Calculated properties

formula  symmetry  method  result
Zr-Mn-Ga compound ZrMnGa  Amm2, no. 38  r2SCAN  plasma frequency ω_p 1.46 eV; Fermi velocity v_F (rms) 1.44 ×10⁵ m/s; interconnect figure of merit ρλ 36.4 ×10⁻¹⁶ Ω m²; minimum unscreened plasma frequency 1.23 eV; maximum plasma frequency 1.57 eV; ρλ along the most favorable axis 32.2 ×10⁻¹⁶ Ω m²
C12H13BrO2  C2, no. 5  r2SCAN+rVV10  elastic stiffness constant C44 4.5 GPa; elastic stiffness constant C55 6.9 GPa; elastic stiffness constant C66 4.9 GPa; elastic stiffness constant C15 -0.2 GPa; elastic stiffness constant C25 -0.7 GPa; elastic stiffness constant C35 -3.1 GPa